{"compound": "MgHfRuAu", "space_group": "F-43m", "system": "on the lattice of MgHfRuRh", "method": "BEEF-vdW", "density of states within about 0.2 eV of the Fermi level [states/eV per atom]": 0.547, "mean Fermi velocity [10⁵ m/s]": 5.404}
{"compound": "Hf2ZrSeTe5", "space_group": "P3m1", "system": "at a pressure of 6 GPa", "method": "rVV10", "density of states within about 0.2 eV of the Fermi level [states/eV per atom]": 0.306}
{"compound": "ZrTaGa", "space_group": "P4/nmm", "method": "HSE12s", "density of states within about 0.2 eV of the Fermi level [states/eV per atom]": 0.611}
{"compound": "W2RuNi", "space_group": "Pmm2", "method": "AM05", "remark": "doubtful: the average over energy may be far from the value at the Fermi level itself, and can even change the other way", "density of states within about 0.2 eV of the Fermi level [states/eV per atom]": 0.890}
{"compound": "GeSb2Se2Te2", "space_group": "R-3m", "system": "biaxial ε_∥ = +1%, (10-10) plane", "method": "HSE06 hybrid DFT", "density of states within about 0.2 eV of the Fermi level [states/eV per atom]": 0.035, "energy relative to the unstrained cell [meV/atom]": 1.121, "mean in-plane stress, positive in tension [GPa]": 0.728}
{"compound": "Ti2InN", "space_group": "R3m", "method": "AM05", "density of states within about 0.2 eV of the Fermi level [states/eV per atom]": 0.570, "mean Fermi velocity [10⁵ m/s]": 2.647, "energy relative to the P63/mmc structure [meV/atom]": 23.24}
{"compound": "SnGe2C", "space_group": "R3m", "system": "biaxial ε_∥ = -2%, (0001) plane", "method": "DFT (PBEsol)", "density of states within about 0.2 eV of the Fermi level [states/eV per atom]": 0.109, "Drude plasma energy (mean over directions) [eV]": 1.520, "Drude plasma energy (in the basal plane) [eV]": 1.656, "Drude plasma energy (along c) [eV]": 1.200, "resistivity times mean free path, ρλ (mean over directions) [10⁻¹⁶ Ω m²]": 90.67, "resistivity times mean free path, ρλ (in the basal plane) [10⁻¹⁶ Ω m²]": 78.61}
{"compound": "ordered Sn0.5Ge1.5C", "space_group": "P3m1", "system": "biaxial ε_∥ = -0.8%, (0001) plane", "method": "OFR2", "density of states within about 0.2 eV of the Fermi level [states/eV per atom]": 0.131, "energy relative to the unstrained cell [meV/atom]": 1.944, "mean in-plane stress, positive in tension [GPa]": -1.880}